DFT results

Q: What does DFT (PBEsol) give for Ti4MoPd in P4/mmm, No. 123?
A: The volume is 15.6 Å³ per atom.